{"compound": "VIr2", "space_group": "Pnma, no. 62", "system": "compare: mixture", "method": "BEEF-vdW against the same mixture", "BEEF-vdW decomposition energy ΔE_d (compound minus competing-phase mixture) [meV/atom]": 53}
{"compound": "MnPdAs", "space_group": "P4/nmm, no. 129", "system": "compare: mixture", "method": "BEEF-vdW against the same mixture", "BEEF-vdW decomposition energy ΔE_d (compound minus competing-phase mixture) [meV/atom]": 50}